Computed values

- F4V (P2_1/c, no. 14): rev-vdW-DF2 (remark: has imaginary modes; open d shells are described poorly without a U) nearest-neighbour F-F distance 2.597 angstrom, minimum F-V distance 1.739 angstrom
- F5Rh (P2_1/c, no. 14): rev-vdW-DF2 (remark: open d shells are described poorly without a U) nearest-neighbour F-F distance 2.626 angstrom, minimum F-Rh distance 1.835 angstrom
- F2V (P4_2/mnm, no. 136): rev-vdW-DF2 (remark: has imaginary modes; open d shells are described poorly without a U) nearest-neighbour F-F distance 2.613 angstrom, minimum F-V distance 2.072 angstrom, nearest-neighbour V-V distance 3.272 angstrom
- F3OW (P2_12_12_1, no. 19): rev-vdW-DF2 (remark: open d shells are described poorly without a U) nearest-neighbour F-F distance 2.595 angstrom, minimum F-O distance 2.697 angstrom, minimum F-W distance 1.863 angstrom, nearest-neighbour O-O distance 2.784 angstrom, minimum O-W distance 1.841 angstrom
- orthorhombic F6Ir: rev-vdW-DF2 (remark: open d shells are described poorly without a U) nearest-neighbour F-F distance 2.631 angstrom, minimum F-Ir distance 1.862 angstrom